Simulation summary

At the LDA level, polar Pca2₁ Hf0.5Zr0.5O2 containing Ga on 6.25% of cation sites together with compensating O-site vacancies on 1.56% of O sites (film orientation (001), biaxial strain -2%, alloy model: one Hf15Zr15Ga2O63 SQS, domain state: single, tensor axes: 1 = long axis, 3 = P direction from the fluorite reference) (remark: not checked against measurements) shows a C44 of 78 GPa, a C55 of 83 GPa and a C66 of 129 GPa. According to r²SCAN with semicore states, an In atom (bonded to 5 O at 2.08 to 2.30 Å) in amorphous oxide with a metal composition of In:Ga:Zn = 1:3:2 (defect-free quenched configuration #5) (remark: such values missed their lab check, which had only other elements; a learned potential made the glass; the sign means little, as η is near 1) has a C_Q(¹¹⁵In) of 301 MHz.